Within DFT-HSE06, MgZn3Cd6S2Te8 (P1) (remark: doubtful: it includes the strain energy of another functional's geometry) is found to have an energy of mixing from Mg2Cd3STe4 and Zn2Cd3STe4 in the Imm2 structure of 0.924 meV/atom. MgZnCd3STe4 (Cc) was studied in vdW-DF2 (remark: doubtful: it includes the strain energy of another functional's geometry), where its energy of mixing from Mg2Cd3STe4 and Zn2Cd3STe4 in the Imm2 structure equals 0.683 meV/atom.